Computed values

ordered Mg0.8Zn0.2O (C2/m, no. 12), (1 0 0) surface, 8.6 Å film / DFT-PBEsol / E_vac − E_CBM 4.30 eV
MgZnSi2O6 (R3) / DFT-PBE (remark: doubtful) / hole effective mass mh* harmonically averaged over directions 2.456 mₑ
CoIn2Na3O6 (C2/m, no. 12), (0 1 0) surface, 9.4 Å film / DFT-PBEsol / calculated E_gap 0.43 eV
Al5Ti2 (R-3m, no. 166) / DFT-PBEsol / unit cell dimension a 2.878 Å / length of lattice vector c 48.05 Å
ordered BiSbS1.5Te1.5, P replacing S (next to 3 Sb) in a sheet, 1 in 6 / DFT-HSE06 (remark: doubtful) / work function φ 5.60 eV
Mo3TaS8 (Pmm2, no. 25), neutral interstitial O, 24-atom cell / DFT (LDA) / density of states N(E) averaged over approximately EF ± 0.4 eV 0.215 states/eV per atom
RuB2 (Pmmn), (100) surface, 10.0 Å film / DFT-PBEsol / surface energy σ 2.93 J/m²
rock-salt LaO, F replacing O, 1 in 16 / DFT-PBEsol / unit cell dimension a 5.101 Å / average distance from the dopant site to its 6 nearest neighbors 2.617 Å / relative variation of the volume per atom 0.186 %